First-principles data

TmCd3 (space group Pm-3m) was studied in SevenNet-l3i5 (machine-learned potential), where its modulus of rigidity (Hill average) equals 18.51 GPa, its polycrystalline Young's modulus (Hill) equals 50.16 GPa, its elastic tensor component C11 equals 72.36 GPa, its elastic tensor component C12 equals 50.16 GPa, its elastic tensor component C44 equals 26.09 GPa and its Poisson's ratio ν_H in the Hill approximation equals 0.355.
Ti3VSiC2 (space group Cmcm) was studied in PET-MAD-S 1.6 (machine-learned potential), where its modulus of rigidity (Hill average) equals 125.2 GPa, its polycrystalline Young's modulus (Hill) equals 305.4 GPa, its Poisson's ratio ν_H in the Hill approximation equals 0.220, its aggregate compressional wave velocity V_P equals 8.518 km/s, its polycrystalline shear wave velocity equals 5.104 km/s and its Θ_D (elastic) equals 730.7 K.
Within PBEsol, BeHg2SSe2 (space group Imm2) is found to have a modulus of rigidity (Hill average) of 18.51 GPa, a polycrystalline Young's modulus (Hill) of 50.50 GPa, a Poisson's ratio ν_H in the Hill approximation of 0.364, an aggregate compressional wave velocity V_P of 3.485 km/s, a polycrystalline shear wave velocity of 1.609 km/s and a Θ_D (elastic) of 189.1 K.
Within PET-MAD-S 1.6 (machine-learned potential), Ti4ZrC2Se (space group P-6m2) is found to have a modulus of rigidity (Hill average) of 49.72 GPa, a polycrystalline Young's modulus (Hill) of 132.0 GPa, an elastic tensor component C11 of 209.0 GPa, an elastic tensor component C12 of 112.9 GPa, an elastic tensor component C13 of 66.14 GPa and an elastic tensor component C33 of 242.1 GPa.
the scandium indium sulfide ScIn2S4 (space group Imma) was studied in MACE-MPA-0 (machine-learned potential), where its modulus of rigidity (Hill average) equals 15.56 GPa, its polycrystalline Young's modulus (Hill) equals 42.11 GPa, its Poisson's ratio ν_H in the Hill approximation equals 0.353, its aggregate compressional wave velocity V_P equals 4.117 km/s, its polycrystalline shear wave velocity equals 1.963 km/s and its Θ_D (elastic) equals 229.0 K.
Within PET-MAD-S 1.6 (machine-learned potential), La3Sc3P2As3Sb (space group Cm) is found to have a modulus of rigidity (Hill average) of 41.20 GPa, a polycrystalline Young's modulus (Hill) of 100.6 GPa, a Poisson's ratio ν_H in the Hill approximation of 0.221, an aggregate compressional wave velocity V_P of 4.700 km/s, a polycrystalline shear wave velocity of 2.812 km/s and a Θ_D (elastic) of 314.7 K.
Co2Au6Ni (space group Fmmm) was studied in EAM (force field), where its modulus of rigidity (Hill average) equals 40.22 GPa, its polycrystalline Young's modulus (Hill) equals 111.9 GPa, its Poisson's ratio ν_H in the Hill approximation equals 0.391, its aggregate compressional wave velocity V_P equals 3.662 km/s, its polycrystalline shear wave velocity equals 1.552 km/s and its Θ_D (elastic) equals 211.8 K.
Heusler TiFe2Sn (space group Fm-3m) was studied in r2SCAN, where its modulus of rigidity (Hill average) equals 127.0 GPa, its polycrystalline Young's modulus (Hill) equals 315.8 GPa, its elastic tensor component C11 equals 371.8 GPa, its elastic tensor component C12 equals 120.8 GPa and its elastic tensor component C44 equals 128.1 GPa.
TaRhPdZn (space group I-4m2) was studied in PET-OMat-S (machine-learned potential), where its modulus of rigidity (Hill average) equals 73.09 GPa, its polycrystalline Young's modulus (Hill) equals 195.8 GPa, its elastic tensor component C11 equals 245.3 GPa, its elastic tensor component C12 equals 190.7 GPa, its elastic tensor component C13 equals 159.7 GPa and its elastic tensor component C33 equals 329.5 GPa.
Within PET-OMat-S (machine-learned potential), Sc2Pd11AuIn2 (space group I4/mmm) is found to have a modulus of rigidity (Hill average) of 50.64 GPa, a polycrystalline Young's modulus (Hill) of 135.5 GPa, an elastic tensor component C11 of 217.7 GPa, an elastic tensor component C12 of 78.69 GPa, an elastic tensor component C13 of 122.1 GPa and an elastic tensor component C33 of 171.6 GPa.
Within PET-MAD-S 1.6 (machine-learned potential), the silver lanthanum arsenide Ag3LaAs2 (space group P-3m1) is found to have a modulus of rigidity (Hill average) of 20.64 GPa, a polycrystalline Young's modulus (Hill) of 56.69 GPa, an elastic tensor component C11 of 142.6 GPa, an elastic tensor component C12 of 63.93 GPa, an elastic tensor component C13 of 45.84 GPa and an elastic tensor component C33 of 94.99 GPa.
SrNb2O5 (space group Cmmm) was studied in MACE-MPA-0 (machine-learned potential), where its modulus of rigidity (Hill average) equals 67.05 GPa, its polycrystalline Young's modulus (Hill) equals 178.4 GPa, its Γ-point frequency of the computational cell's topmost phonon branch equals 582.2 1/cm, its Poisson's ratio ν_H in the Hill approximation equals 0.330, its aggregate compressional wave velocity V_P equals 6.844 km/s and its polycrystalline shear wave velocity equals 3.446 km/s.